First-principles data

HSE06@PBE predicts that the (110) surface of zinc-blende CdSe (F-43m) (4.3 Å film) has a computed band gap of 2.69 eV. Measurements on bulk CdSe (zincblende, F-43m) find a band gap of 1.7 eV (300 K).
GGA-PBEsol predicts that Ag on the Na site (AgNa) in Na2Ta4O11 (R-3c) (1-in-4 replacement) has a substitution energy of 3.53 eV.
r²SCAN gives tantalum pentoxide (Pbam) a computed widest gap near the Fermi level of 3.467 eV and a computed gap between filled and empty levels of 3.467 eV. When Ta2O5 (phase not stated) is measured, the band gap is 4.2 eV (300 K).
revPBE gives N on the O site (NO) in cuprite (cuprous oxide) (1-in-8 replacement) (remark: doubtful: it includes the strain energy of another functional's geometry) a substitution energy of 2.48 eV.
LDA gives a fluorite-type scandium dihydride(110) slab (thickness t = 6.7 Å) a work function of 2.55 eV.
GGA-PBE gives a TiCuSb(11-20) slab (P63/mmc) (thickness t = 9.0 Å) a mean distance to the nearest neighbour of 2.677 Å, a distance between the film's outermost nuclei of 7.346 Å and a shortest distance between two atoms of 2.528 Å.
GGA-PBEsol gives a neutral vacant Hg site (VHg) in BaHgO2 (R-3m) (cell size N_atoms = 28) a computed widest gap near the Fermi level of 2.438 eV and a computed gap between filled and empty levels of 0.000 eV.
GGA-PBE predicts that Pd4SeS7 (R3) has an energy of formation of -0.20 eV/atom.
PBE+D3(BJ) predicts that a (0001)-oriented slab of potassium (thickness ~8 Å, Cs replacing the outermost K atoms) has a density of states within about 0.2 eV of the Fermi level of 0.985 states/eV per atom.
GGA-PBE predicts that a delta-TaNi3(100) slab (thickness t = 4.3 Å) (remark: doubtful) has a density of states within about 0.2 eV of the Fermi level of 0.756 states/eV per atom.
GGA-PBEsol predicts that the (001) surface of C49 TiSi2 (Cmcm) (8.9 Å film) has a work function of 4.55 eV. In experiments on TiSi2 (Fddd), the work function is 4 eV (approximate mid-value of reported values).
PET-OMAD-S (machine-learned potential) predicts that Sn3PbSe4 (Pm-3m) has a highest zone-centre vibration of the computed cell of 100.9 cm⁻¹ and an energy of mixing from SnSe and PbSe in the Fm-3m structure of 3.383 meV/atom.
GGA-PBEsol predicts that neutral N at an interstitial site (N_i) in B1 zirconium carbide (32-atom cell, C-rich growth conditions) has a defect formation energy of 2.84 eV.
GGA-PBEsol gives a neutral Cu interstitial in rutile-type CaBr2 (P42/mnm) (24-atom cell) a net spin moment of the cell of 1 μB and a largest spin moment on one atom of 0.183 μB.
GGA-PBEsol predicts that Hg substituting for Ga in GaAlO3 (R-3) (1 in 8) has a lattice constant a of 4.930 Å, a lattice constant c of 13.36 Å, a mean distance from the doped site to its 6 nearest neighbours of 2.226 Å and a change in volume per atom of 2.761 %.
MACE-MPA-0+D3(BJ) (machine-learned potential) predicts that a neutral vacant O site (VO) (next to 3 Mg and 1 Zn) in MgZnO2 (R3m) (28-atom supercell, referenced to the pure elements) has a defect formation energy of 6.04 eV.
LDA predicts that the (110) surface of NiSi (Pmmn) (6.6 Å film) has a density of states within about 0.2 eV of the Fermi level of 0.301 states/eV per atom.
PBE+D3(BJ) gives potassium hydrosulfide (P21/m) (remark: doubtful: it includes the strain energy of another functional's geometry) an energy of formation of -0.87 eV/atom. Experiment gives KHS (R-3m) a formation enthalpy of -63.31 kcal/mol, or -0.9151 eV/atom.
r²SCAN predicts that Hf2ZrSnO8 (P1) has an energy of formation of -3.36 eV/atom.
HSE06@PBE predicts that an InAl2N3(11-20) slab (P3m1) (thickness t = 9.8 Å) has a computed smallest direct gap of 2.157 eV.
GGA-PBEsol gives RuIr (R-3m) a volume of 13.7 Å³/atom.
HSE06@PBE predicts that Mg4CdO5 (Immm) has a computed band gap of 3.85 eV.
GGA-PBEsol gives the (100) surface of HfTiGeSi3 (C2) (8.6 Å film) a surface energy of 1.84 J/m2.
LDA predicts that a neutral S-on-Ga antisite in a sheet of GaS (36-atom cell, S-rich) (remark: doubtful: it includes the strain energy of another functional's geometry) has a defect formation energy of 1.41 eV.